bare Mo(110), surface Mo atom (bonded to 10 Mo, and to Cl of the adsorbate; level with the adsorbate-free surface's top heavy atom; one of 4 alike) beside reacted HfCp2Cl2 (split into C10H9ClHf (on Mo), H (on Mo) and Cl (on Mo)), coverage 0.89 per nm² by r2SCAN+rVV10 (remark: other products may be lower) -> length of the shortest molybdenum–molybdenum bond 2.66 Å, maximum Mo–Mo bond length 3.14 Å, Mo–Cl bond length to the adsorbate 2.77 Å